Simulation summary

| Crystal | Case | Theory | Remark | Result |
|---|---|---|---|---|
| gas-phase reaction RuI3 + NH3 → RuI2(NH2) + HI | - | CCSD(T)//PBE0-D3(BJ) | not checked against measurements; the program warned about an electronic state | ΔH_298K for the reaction 65.4 kJ mol⁻¹ |
| the gas-phase reaction SbH2(nPr) → SbH + C3H8 | - | ωB97M-V//PBE0-D3(BJ) | not checked against measurements | ΔH_298K for the reaction 63.2 kJ mol⁻¹; ΔG_rxn at 298 K and 1 bar 23 kJ mol⁻¹; ΔG_rxn at 500 K and 1 bar -5 kJ mol⁻¹; ΔG_rxn at 700 K and 1 bar -33 kJ mol⁻¹ |
| gas-phase reaction Ti(OtBu)4 + NH3 → Ti(NH2)(OtBu)3 + tBuOH | - | PBE0-D3(BJ) | not checked against measurements | ΔH_298K for the reaction 74.5 kJ mol⁻¹; entropy change of the reaction at 298 K and 1 bar 46 J/(mol K) |
| gas-phase reaction SiH3(NMe2) → SiH2 + HNMe2 | - | r²SCAN-D4//PBE0-D3(BJ) | not checked against measurements | ΔH_298K for the reaction 290.0 kJ mol⁻¹ |
| the gas-phase reaction IrF6 → IrF5 + F | - | CCSD(T)//PBE0-D3(BJ) | not checked against measurements | ΔH_298K of reaction 293.1 kJ mol⁻¹ |
| gas-phase reaction CH3CH2SH + Si(OH)3(Si(OH)3) → SiH(OH)3 + Si(OH)3(SCH2CH3) | second reactant: a molecular model of an oxygen vacancy, which is an Si-Si bond; surface modeled: silica | PBE0-D3(BJ)//ωB97X-D3(BJ) | not checked against measurements | 298 K reaction enthalpy -74.6 kJ mol⁻¹ |
| the gas-phase reaction Be(NEt2)2 → BeH(NEt2) + EtN=CHMe | - | ωB97M-V//PBE0-D3(BJ) | not checked against measurements | ΔH_298K for the reaction 169.0 kJ mol⁻¹; ΔG_rxn at 298 K and 1 bar 117 kJ mol⁻¹; ΔG_rxn at 500 K and 1 bar 77 kJ mol⁻¹; ΔG_rxn at 700 K and 1 bar 37 kJ mol⁻¹ |
| gas-phase reaction Al(Me-amd)Cl2 → Al(Me-amd)Cl + Cl | Me-amd: N,N'-dimethylacetamidinate | RPBE//PBE0-D3(BJ) | not checked against measurements | ΔH_298K of reaction 473.0 kJ mol⁻¹ |
| gas-phase reaction AlH2(Me-amd) → AlH + HMe-amd | HMe-amd: N,N'-dimethylacetamidine, Me-amd: N,N'-dimethylacetamidinate | ωB97M(2)//PBE0-D3(BJ) | not checked against measurements | ΔH_298K of reaction 303.6 kJ mol⁻¹ |
| gas-phase reaction Ti(iBu)4 → TiH(iBu)3 + Me2C=CH2 | - | PBE0-D3(BJ) | not checked against measurements | ΔH_298K for the reaction 125.4 kJ mol⁻¹; entropy change of the reaction at 298 K and 1 bar 171 J/(mol K) |
| gas-phase reaction Al(NMe2)3 + HF → AlF(NMe2)2 + HNMe2 | - | PBE0-D3(BJ) | not checked against measurements | ΔH_298K for the reaction -97.3 kJ mol⁻¹; entropy change of the reaction at 298 K and 1 bar 44 J/(mol K) |
| oxidative addition Pt(CH2CHCH2)2(g) + NH3(g) → PtH(CH2CHCH2)2(NH2)(g) | - | PBE0-D3(BJ)//ωB97X-D3(BJ) | the same calculation in ωB97M-V missed its lab check on transition metals' reaction enthalpies | 298 K reaction enthalpy 124.8 kJ mol⁻¹ |